At the RPBE//rev-vdW-DF2 level, Mo((CH₃)₃CN)2Cl₂* -> Mo(CH₃C(CH₂)(CH₃)N)((CH₃)₃CN)Cl₂* + H* on Mo(110) with 11.4×10¹⁴ Si cm⁻² preadsorbed (in-plane cell area 1.75 nm²) (remark: the surface itself rearranges; the clean surface was searched harder than the layer) shows a difference in gas-referenced transition-state energy between the covered and clean surfaces (covered − clean) of 3.57 eV. According to rev-vdW-DF2, the reaction Ir(CH2CHCHCH2)(Cp)* → Ir(CH2CHCHCH2)* + (Cp)* on Ir(211) precovered with 1.6 (Cp) per nm² (in-plane cell area 1.82 nm²) (remark: this method missed its lab check on clean surfaces' barriers; the barrier may be too high, as the path starts above the reactants' lowest state; the clean surface was searched harder than the layer; DFT didn't follow the whole path; the clean surface's value is doubtful; it binds differently on the clean surface) has a difference in gas-referenced transition-state energy between the covered and clean surfaces (covered − clean) of 2.16 eV. According to rev-vdW-DF2, dissociation of adsorbed H₂ into 2 adsorbed H on Ru(0001) precovered with 1.9 hexafluoroacetylacetonate per nm² (1.59 nm² cell, hfac: hexafluoroacetylacetonate) (remark: this method missed its lab check on clean surfaces' barriers; the clean surface's value is doubtful; the clean surface's cell may differ in width) has a difference in gas-referenced transition-state energy between the covered and clean surfaces (covered − clean) of 0.00 eV. According to RPBE//rev-vdW-DF2, N₂H₄* decomposition to 2 NH₂* on the (111) surface of rhodium already carrying 1.3 cyclopentadienyl (Cp) groups per square nanometer (in-plane cell area 1.57 nm²) (remark: the clean surface's cell may differ in width) has a difference in gas-referenced transition-state energy between the covered and clean surfaces (covered − clean) of 0.24 eV.